DFT results

According to r2SCAN+U+rVV10, Mn2NaFr3Cl8 (space group P-3m1) has an atomic volume of 32 Å³ per atom.
At the r2SCAN+U+rVV10 level, Mo3SeCl7 (space group Cm) shows an atomic volume of 23 Å³ per atom.
At the DFT (r2SCAN) level, CuHoCaS3 (space group Cmcm) shows an atomic volume of 20 Å³ per atom.
At the DFT (r2SCAN) level, AlCuSc2 (space group Amm2) shows an atomic volume of 19 Å³ per atom.